Computed values

Within r²SCAN+rVV10, NbOIBrCl in C2, monoclinic is found to have a density-of-states mass of conduction electrons of 7.9 m_0, a N_c at 300 K of 5.6e+20 cm^-3, a ΔE to next CB of 0.03 eV, a hole effective mass of 3.0 m_0, a hole density-of-states effective mass of 6.0 m_0 and a N_v at 300 K of 3.7e+20 cm^-3. the cesium uranium fluoride Cs2UF6 in Immm, orthorhombic was studied in r²SCAN+U, where its density-of-states mass of conduction electrons equals 13 m_0, its N_c at 300 K equals 1.2e+21 cm^-3, its separation between the lowest conduction band and the next one of the same spin equals 0.01 eV, its exchange splitting between the conduction band minima of the two spin channels equals 0.93 eV, its hole effective mass equals 21 m_0 and its hole density-of-states effective mass equals 12 m_0. the cesium calcium copper chloride Cs3Ca2CuCl9 in C2/m, monoclinic was studied in r²SCAN+rVV10, where its density-of-states mass of conduction electrons equals 3.5 m_0, its N_c at 300 K equals 1.7e+20 cm^-3, its separation between the lowest conduction band and the next one of the same spin equals 4.73 eV, its exchange splitting between the conduction band minima of the two spin channels equals 4.62 eV, its hole effective mass equals 8.9 m_0 and its hole density-of-states effective mass equals 5.2 m_0. C7H7NS4W in P-1, triclinic was studied in r²SCAN+rVV10, where its density-of-states mass of conduction electrons equals 5.0 m_0, its N_c at 300 K equals 2.8e+20 cm^-3, its ΔE to next CB equals 0.75 eV, its hole effective mass equals 7.5 m_0, its hole density-of-states effective mass equals 6.0 m_0 and its N_v at 300 K equals 3.7e+20 cm^-3.